Calculated properties

Formula & Symmetry & Theory & Remark & Result \\
\hline
Al2Se2Te & I4_1md & vdW-DF-cx & doubtful & effective mass of electrons 0.41 mₑ \\
Cd2Hg2SSe3 & P3m1 & MACE-MPA-0 (machine-learned potential) & - & G_VRH 13.16 GPa; E_VRH 35.63 GPa; stiffness matrix element C11 58.15 GPa; stiffness matrix element C12 34.11 GPa; stiffness matrix element C13 27.59 GPa; stiffness matrix element C33 71.94 GPa \\